{"formula": "trigonal Tl2SnSTe2", "sg": "P3m1", "xc": "r2SCAN+SOC", "near-Fermi-level density of states (DOS, window half-width ≈ 0.2 eV) [states/eV per atom]": 0.520}
{"formula": "Sc2Zr2BiSb", "sg": "I4mm", "xc": "r2SCAN+rVV10", "calculated band gap E_g [eV]": 0.00}
{"formula": "monoclinic Ag3In3Te5Se", "sg": "Cm", "xc": "DFT (r2SCAN)", "heat of formation [eV per atom]": -0.29}
{"formula": "rhombohedral AlGeTe2", "sg": "R-3m", "xc": "hybrid DFT (HSE06)", "calculated band gap E_g [eV]": 0.00}
{"formula": "monoclinic Ca2Ge3O8", "sg": "C2/m", "xc": "DFT (LDA)", "remark": "doubtful: it includes the strain energy of another functional's geometry", "heat of formation [eV per atom]": -2.55}
{"formula": "ZrAl3-type Pd3In", "sg": "I4/mmm", "case": "-1% uniaxial strain along [001]", "xc": "DFT (PBEsol)", "near-Fermi-level density of states (DOS, window half-width ≈ 0.2 eV) [states/eV per atom]": 0.474, "energy difference ΔE with respect to the unstrained lattice [meV/atom]": 0.320, "tension-positive uniaxial stress [GPa]": -0.679}
{"formula": "rhombohedral Mg2Cd3S3Se2", "sg": "R3m", "case": "-1.5% biaxial strain in the (0001) plane", "xc": "hybrid DFT (HSE06)", "(0001) out-of-plane strain [%]": 1.208}
{"formula": "IrPS", "sg": "P213", "case": "+2.4% uniaxial strain along [001]", "xc": "SevenNet-0 (machine-learned potential)", "lowest optical phonon frequency at Γ (imaginary shown as negative) [1/cm]": 72.42}